Computed values

At the harmonic transition-state theory on r²SCAN+rVV10//rev-vdW-DF2 level, the reaction Ru(acac)3* → Ru(CH3C(O)CHC(CH2)O)(acac)2* + H* on Ru(0001) precovered with 5.0 H per nm² (1.59 nm² cell, acac: acetylacetonate) (remark: the same calculation in rev-vdW-DF2 missed its lab check on clean surfaces' barriers; the search may have missed a lower arrangement of the layer; any barrier to entering the layer is left out; may be too fast, as any rise to the separated fragments isn't counted) shows a decadic logarithm of the reactive sticking coefficient at 300 °C in the absence of blocking by the layer of 0.0. At the harmonic transition-state theory on optB88-vdW//rev-vdW-DF2 level, the reaction Rh(acac)(cod)* → Rh(CH3C(O)CHC(CH2)O)(cod)* + H* on Rh(111) precovered with 10.2 H per nm² (1.57 nm² cell, acac: acetylacetonate, cod: 1,5-cyclooctadiene) (remark: the same calculation in rev-vdW-DF2 missed its lab check on clean surfaces' barriers; any barrier to entering the layer is left out; may be too fast, as any rise to the separated fragments isn't counted) shows a decadic logarithm of the reactive sticking coefficient at 300 °C in the absence of blocking by the layer of 0.0. At the harmonic transition-state theory on optB88-vdW//rev-vdW-DF2 level, N2H4* → NH2NH* + H* on Mo(110) precovered with 7.1 F/nm² (cell cross-section 1.12 nm^2) (remark: the same calculation in rev-vdW-DF2 missed its lab check on clean surfaces' barriers; the layer rearranges into a higher form than its reference, and a lower one may exist; any barrier to entering the layer is left out) shows a decadic logarithm of the reactive sticking coefficient at 300 °C in the absence of blocking by the layer of 0.0. At the harmonic transition-state theory on rev-vdW-DF2 level, NH3* → NH2* + H* on EtCp-precovered Ir(111) (1.9 EtCp/nm²) (cell cross-section 1.61 nm^2) (remark: this method missed its lab check on clean surfaces' barriers; any barrier to entering the layer is left out) shows a decadic logarithm of the reactive sticking coefficient at 300 °C in the absence of blocking by the layer of -4.7.